Computed values

Calculations on Ta₃Mn₃Ir₃Al₂Tl (Imm2) with PBEsol yield a mean atomic volume of 14.4 Å3/atom.
Calculations on Cs₂ZnF₄ (I4/mmm) with HSEsol+SOC yield a K0 of 35 GPa.
Calculations on La₂NiRhGe₆ (Amm2) with HSE06 yield a near-Fermi-level density of states (DOS, window half-width ≈ 0.4 eV) of 0.264 states/eV per atom, an isotropic shear modulus μ (Hill approximation) of 52.02 GPa, a polycrystalline Young's modulus (Hill) of 133.8 GPa, a highest zone-center phonon frequency of the computed cell of 263.0 cm-1, a VRH Poisson's ratio of 0.286 and a polycrystalline longitudinal sound velocity of 4.781 km s⁻¹.
Calculations on Hg2GeSnBi4 (I-4) with PET-OMAD-S (machine-learned potential) yield a formation energy of 0.18 eV atom⁻¹.
Calculations on CsTlIn₂Cl₄ (P2/m) with r2SCAN (remark: without LO-TO splitting) yield a highest phonon wavenumber at q = 0 (without LO–TO splitting) of 154 cm-1.
Calculations on ordered Mg₀.₂₅Cd₀.₅Hg₀.₂₅S (Pm) with r2SCAN yield a mean atomic volume of 24.8 Å3/atom.
With BLYP, we obtain for D022 VNi₃ (+1.6% uniaxial strain along [001], other dimensions held) a near-Fermi-level density of states (DOS, window half-width ≈ 0.2 eV) of 0.790 states/eV per atom, an average vF of 2.492 10⁵ m/s, an energy difference ΔE with respect to the unstrained lattice of 2.519 meV atom⁻¹ and a σ_uniaxial (tensile > 0) of 4.171 GPa.
Calculations on ordered Hf₁.₅Zr₀.₅Sn (P4̄m2) (-1% biaxial strain in the (001) plane) with r2SCAN yield a mean atomic volume of 22.2 Å3/atom.
With r2SCAN, we obtain for w-BN (P63mc) (+1.12% shear strain between [1-100] and [11-20]) a calculated Eg of 5.71 eV. When unstrained BN (phase not stated) is measured, the band gap is 6.4 eV (300 K, indirect).
With PBEsol, we obtain for AuNi₂Sn (P4/mmm) a near-Fermi-level density of states (DOS, window half-width ≈ 0.2 eV) of 0.596 states/eV per atom, an average vF of 3.714 10⁵ m/s, an isotropic shear modulus μ (Hill approximation) of 48.62 GPa, a polycrystalline Young's modulus (Hill) of 133.4 GPa, an elastic modulus C11 of 257.3 GPa and an elastic modulus C12 of 106.3 GPa.
With SevenNet-0+D3(BJ) (machine-learned potential), we obtain for CsRbHgTe (F4̄3m) (remark: without LO-TO splitting) a highest phonon wavenumber at q = 0 (without LO–TO splitting) of 69 cm-1.
With HSE06, we obtain for TiIrAuCu (Pmmm) (on the lattice of TiIrRhCu) a calculated Eg of 0.00 eV.
With r2SCAN, we obtain for Sn₂Pb₃Se₆ (C2) a Pb-site bond length averaged over the 6 nearest neighbours of 3.091 Å.
With HSE06, we obtain for wurtzite GaN (P63mc) (+2.25% shear strain between [11-20] and [1-100]) a calculated minimum direct band gap of 3.132 eV. Experiment gives unstrained GaN (wurtzite, P63mc) a band gap of 3.3 eV.
Calculations on AlB4N5 (I-4m2) (+2% uniaxial strain along [110]) with r2SCANh yield a calculated Eg of 4.53 eV.
Calculations on Ti₃Ru₃BP₂ (P6̄2m) with r2SCAN yield a formation energy of -1.02 eV atom⁻¹.
Calculations on SrV2PdO8 (P-3) with PET-MAD-S 1.6 (machine-learned potential) (remark: without LO-TO splitting) yield a highest phonon wavenumber at q = 0 (without LO–TO splitting) of 966 cm-1.
With HSE06+BSE, we obtain for ordered CaSe₀.₈Te₀.₂ (I4/m) (-3% biaxial strain in the (001) plane) a refractive index at 589 nm including excitonic effects of 2.616.
Calculations on Rb₂HgF₆ (Fm3̄m) with r2SCAN+SOC (remark: doubtful: a missing or small moment may come from starting with too little spin, or none) yield a near-Fermi-level density of states (DOS, window half-width ≈ 0.2 eV) of 0.993 states/eV per atom.
Calculations on HfTi₂ (P6/mmm) with HISS yield a mean atomic volume of 18.9 Å3/atom.
With AM05, we obtain for Ti₄SiC₂S (P6̄m2) a formation energy of -1.11 eV atom⁻¹.
With r2SCAN, we obtain for CoPdGe4 (R-3m) (-3% biaxial strain in the (0001) plane) (remark: without LO-TO splitting) a highest phonon wavenumber at q = 0 (without LO–TO splitting) of 250 cm-1.
With PET-OMat-S (machine-learned potential), we obtain for CsCdP (P-6m2) a mean atomic volume of 33.7 Å3/atom.
Calculations on GeIn₂S₂Te₂ (R3m) with HISS yield a calculated Eg of 0.00 eV.
With LDA, we obtain for scheelite SrWO₄ (I4₁/a) a formation energy of -2.98 eV atom⁻¹. Measurements on it find a formation enthalpy of -393 kcal/mol (298 K).
With r2SCAN+D3(BJ), we obtain for CNH₆F (R3m) (+1.5% biaxial strain in the (0001) plane) a calculated Eg of 6.75 eV.
With HSE06, we obtain for GaAlBAs₃ (P3m1) a calculated Eg of 1.04 eV.
With HSE06, we obtain for ordered Mg₀.₄Zn₀.₄Cd₀.₂S (Cm) (remark: doubtful: it includes the strain energy of another functional's geometry) a mixing energy relative to Mg₂Zn₃S₅ and Mg₂Cd₃S₅ in the Imm2 structure of 3.977 meV atom⁻¹.
With r2SCAN+SOC, we obtain for Zr₂TaRu₆Al₃ (Cmmm) a mean atomic volume of 15.1 Å3/atom.
Calculations on Zr2AuGa (Cmmm) with HSE03 yield a lowest zone-center optical phonon frequency (negative if imaginary) of 61.27 cm-1.
With HSE06, we obtain for ZrCdCu (P6̄m2) a near-Fermi-level density of states (DOS, window half-width ≈ 0.2 eV) of 0.475 states/eV per atom and an average vF of 4.707 10⁵ m/s.
With LDA, we obtain for NaIn₂I₃ (Immm) a static dielectric constant κ of 16.7.